{"formula": "rhombohedral Ga3FeO6", "sg": "R3, #146", "xc": "DFT (PBEsol)", "remark": "doubtful", "formation energy referenced to the R-3c phases of Fe2O3 and Ga2O3 [meV per atom]": 52.58}
{"formula": "monoclinic YSc4N5(100) slab", "sg": "C2/m, #12", "case": "18.8 Å slab", "xc": "DFT (PBE)", "E_vac − E_CBM [eV]": 3.47}
{"formula": "orthorhombic MgTiN2", "sg": "Pnma, #62", "case": "substitutional vanadium impurity at the Ti site, 25% V doping", "xc": "DFT (PBE)", "remark": "doubtful: the moment doesn't fit the electron count, so bands are partly filled on this k-mesh", "total magnetic moment per cell [μB]": 0.792, "largest atomic spin magnetic moment [μB]": 0.537}
{"formula": "tetragonal HZO", "sg": "P-4m2, #115", "case": "substitutional N impurity at the O site (next to 2 Hf), -1% equibiaxial strain parallel to (001), N doping level 12.5%", "xc": "DFT (PBE)", "total magnetic moment per cell [μB]": 1, "largest atomic spin magnetic moment [μB]": 0.436}
{"formula": "monoclinic ZrTiS4", "sg": "P2_1/m, #11", "case": "neutral S vacancy (next to 1 Ti and 2 Zr), simulation box of 24 atoms", "xc": "hybrid DFT (HSE06)", "remark": "doubtful: the moment doesn't fit the electron count, so bands are partly filled on this k-mesh", "computed largest energy gap near the Fermi level [eV]": 0.648, "computed E_gap (HOMO-LUMO) [eV]": 0.000, "total magnetic moment per cell [μB]": 1.5, "largest atomic spin magnetic moment [μB]": 0.754}
{"formula": "monoclinic Sn2GeSSe5", "sg": "Cm, #8", "case": "sheet, thickness 1 layer", "xc": "DFT-LDA", "remark": "doubtful", "valence band maximum below the vacuum level [eV]": 6.19}
{"formula": "LiAgF2", "sg": "R-3m", "case": "(10-10) surface, 5.1 Å film", "xc": "DFT (PBEsol)", "average nearest-neighbour interatomic distance [angstrom]": 1.909, "height difference between the highest and lowest nuclei in the film [angstrom]": 4.326, "separation of the closest pair of atoms [angstrom]": 1.756}
{"formula": "NASICON-type PbTi4P6O24", "xc": "HSEsol", "computed largest energy gap near the Fermi level [eV]": 4.531, "computed E_gap (HOMO-LUMO) [eV]": 4.531}
{"formula": "monoclinic MgZn3O4", "sg": "Pm, #6", "case": "neutral Zn vacancy (site 2 of 3), simulation box of 32 atoms", "xc": "PBE+D3(BJ)", "remark": "doubtful: the moment doesn't fit the electron count, so bands are partly filled on this k-mesh", "total magnetic moment per cell [μB]": 1.89, "largest atomic spin magnetic moment [μB]": 0.221}
{"formula": "Ag2Cd", "sg": "Immm", "case": "(001) surface, 9.0 Å film", "xc": "DFT (PBE)", "WF [eV]": 4.18}
{"formula": "triclinic YIn2Ga9N12", "sg": "P1, #1", "xc": "GFN1-xTB (tight binding)", "highest zone-center phonon frequency of the computed cell [cm-1]": 544.2, "formation energy referenced to the Pm phases of InGa3N4 and YGa3N4 [meV per atom]": -53.54}
{"formula": "α-scandium(0001) slab", "case": "12.7 Å slab", "xc": "DFT (PBEsol)", "density of states N(E) averaged over approximately EF ± 0.2 eV [states/eV per atom]": 2.538}
{"formula": "trigonal In2GaAsSb2(11-20) slab", "sg": "P3m1, #156", "case": "8.8 Å slab", "xc": "DFT (PBEsol)", "surface energy per unit area [J/m^2]": 0.46}
{"formula": "NbTi3O8", "sg": "Pmm2", "xc": "rev-vdW-DF2", "density of states N(E) averaged over approximately EF ± 0.4 eV [states/eV per atom]": 0.495}
{"formula": "monoclinic In2Sb2S3Te3", "sg": "Cm, #8", "xc": "PBE+D3(BJ)", "remark": "doubtful: the gap is so narrow that the bands may be crossed or inverted", "computed smallest direct gap [eV]": 0.102}
{"formula": "orthorhombic CsNC(010) slab", "sg": "Amm2, #38", "case": "8.6 Å slab", "xc": "hybrid DFT (HSE06)", "E_vac − E_CBM [eV]": 0.73}